{"formula": "C12H8F12I2N2", "sg": "P-1", "xc": "r²SCAN+rVV10", "DOS effective mass md* of the conduction band [m_0]": 8.7, "effective density of states in the conduction band at 300 K [cm⁻³]": 6.5e+20, "gap to the next-higher conduction band [eV]": 0.22, "hole effective mass mp* [m_0]": 36, "density-of-states mass md* for holes [m_0]": 17, "effective density of states at the valence band edge at 300 K [cm⁻³]": 1.7e+21}
{"formula": "RhHgAgF6", "sg": "P-31c", "xc": "DFT (r2SCAN)", "DOS effective mass md* of the conduction band [m_0]": 0.69, "effective density of states in the conduction band at 300 K [cm⁻³]": 1.5e+19, "gap to the next-higher conduction band [eV]": 1.04, "hole effective mass mp* [m_0]": 3.9, "density-of-states mass md* for holes [m_0]": 7.3, "effective density of states at the valence band edge at 300 K [cm⁻³]": 4.9e+20}